Compound  Symmetry  System  Theory  Result
Ba2Bi  I4/mmm, #139  -  r²SCAN  density of states within about 0.4 eV of the Fermi level 0.535 states/eV per atom
Ge2Si2TaZr  C2, #5  1:1 superlattice  PBE  density of states within about 0.4 eV of the Fermi level 0.286 states/eV per atom
CdHg2MgTe4  Pm, #6  1:1 superlattice  r²SCAN  calculated band gap 0.47 eV
CoCu  P-3m1, #164  -  PBE  volume 11.4 Å³/atom